First-principles data

Calculations on a Ga atom (bonded to 5 O; 3.71 Å from the defect) at an O vacancy holding one H (charge +1; as H on metal; the missing O was bonded to 3 Ga; nearest metals Ga at 1.7 Å, Ga at 1.9 Å, Ga at 2.8 Å, Ga at 2.9 Å and Ga at 3.2 Å) in amorphous Ga2O3 with LAK on r2SCAN geometries (remark: such values missed their lab check; a learned potential made the glass) yield a ⁷¹Ga quadrupole coupling C_Q (eQV_zz/h) of 18.0 MHz.

Calculations on a Ga atom (bonded to 4 O; 3.74 Å from the defect) at an O vacancy with one H 2.6 Å away (charge -1; as H on metal; the missing O was bonded to 3 Ga; the metals nearest to the vacant site are Ga at 1.4 Å, Ga at 1.6 Å, Ga at 2.2 Å, Ga at 3.4 Å and Zn at 3.4 Å) in a-Ga-Zn-O (cation ratio Ga:Zn = 2:1) with HSE06 on r2SCAN geometries (remark: such values missed their lab check; a learned potential made the glass; metals trap two of the electrons) yield a ⁷¹Ga quadrupole coupling C_Q (eQV_zz/h) of 10.2 MHz.

Calculations on a Ga atom (with a share of the trapped electrons; neighbours O at 1.82, 1.92 and 2.02 Å; nearest metal Ga at 2.56 Å; 1.54 Å from the defect) at an O vacancy (charge 0; the missing O was bonded to 3 Ga; nearest metals Ga at 1.5 Å, Ga at 1.8 Å, Ga at 2.4 Å, Ga at 2.9 Å and In at 3.6 Å) in a-In-Ga-O (cation ratio In:Ga = 1:5) with DFT-r2SCAN (remark: such values missed their lab check; a learned potential made the glass) yield a ⁷¹Ga quadrupole coupling C_Q (eQV_zz/h) of -22.1 MHz and an electric field gradient asymmetry parameter of 0.76.

Calculations on a Ga atom (bonded to 5 O at 1.87 to 2.09 Å) in amorphous In-Ga-Zn-O (In:Ga:Zn = 3:1:1) (melt-quench model no. 7, without defects) with LAK on r2SCAN geometries (remark: such values missed their lab check; a learned potential made the glass) yield a ⁷¹Ga quadrupole coupling C_Q (eQV_zz/h) of -27.1 MHz.

With r2SCAN with semicore states, we obtain for a Ga atom (bonded to 4 O at 1.82 to 1.86 Å) (the highest in coupling of 3 such) in amorphous In-Ga-Zn oxide (In:Ga:Zn = 1:4:1) (defect-free, quenched sample 5) (remark: such values missed their lab check; a learned potential made the glass) a ⁷¹Ga quadrupole coupling C_Q (eQV_zz/h) of 15.8 MHz.

With HSE06 on r2SCAN geometries, we obtain for a Ga atom (bonded to 6 O; to 5 O without the defect; 2.61 Å from the defect) at interstitial H (charge -1; as a hydroxyl; nearest metals Zn at 2.2 Å, Ga at 2.6 Å, Ga at 2.7 Å, Ga at 2.8 Å and Ga at 2.9 Å) in amorphous Ga-Zn oxide (Ga:Zn = 5:1) (remark: such values missed their lab check; a learned potential made the glass; metals trap two of the electrons; includes a lasting rearrangement of the glass) a ⁷¹Ga quadrupole coupling C_Q (eQV_zz/h) of -23.9 MHz.

With LAK on r2SCAN geometries, we obtain for a Ga atom (bonded to 4 O; 3.91 Å from the defect) at interstitial H (charge -1; as H on metal; nearest metals Zn at 1.8 Å, In at 2.0 Å, Zn at 2.0 Å, Ga at 3.1 Å and Zn at 3.6 Å) in amorphous In-Ga-Zn-O (In:Ga:Zn = 1:3:2) (remark: such values missed their lab check; a learned potential made the glass; usually not the lowest form at this charge; includes a lasting rearrangement of the glass) a ⁷¹Ga quadrupole coupling C_Q (eQV_zz/h) of 16.9 MHz.

Calculations on a Ga atom (bonded to 4 O; to 5 O without the defect; 2.10 Å from the defect) at an O vacancy (charge +2; the missing O was bonded to 1 Ga and 3 Zn; nearest metals Ga at 2.1 Å, Zn at 2.7 Å, Zn at 2.8 Å, Zn at 2.9 Å and Ga at 3.2 Å) in a-Ga-Zn-O (cation ratio Ga:Zn = 1:1) with DFT-r2SCAN (remark: such values missed their lab check; a learned potential made the glass; includes a lasting rearrangement of the glass) yield a ⁷¹Ga quadrupole coupling C_Q (eQV_zz/h) of 22.4 MHz and an electric field gradient asymmetry parameter of 0.77.